First-principles data

compound & symmetry & system & theory & remark & result \\
\hline
PbSe & - & 2D form & GGA-PBEsol & - & mean distance to the closest neighbouring atom 2.787 Å; vertical distance between the top and bottom atoms 2.825 Å; cell length a 4.322 Å; average Pb-site bond length (5 nearest neighbors) 3.003 Å \\
NiPt & Pm-3m & - & GGA-PBE & doubtful: the cell is unstable against strain in DFT & C$_{11}$ 176.5 GPa; C$_{12}$ 240.4 GPa; C$_{44}$ 133.3 GPa \\